Calculations on YIr3AlB [#194] with PET-OMat-S (machine-learned potential) (remark: doubtful: the cell and its end members may not have kept one structure) yield a mixing enthalpy with respect to P6/mmm YIr3B2 and P6/mmm YIr3Al2 of 184.7 meV atom⁻¹.